First-principles data

We ran RPBE on Se diffusion along the Σ5 (210)[001] symmetric tilt grain boundary in fcc Ag (remark: the same calculation in r2SCAN missed its lab check; may depend on the cell's width) and found that its energy of substitutional Se paired with an Ag-site vacancy, relative to the lowest-energy Se state there is 0.04 eV.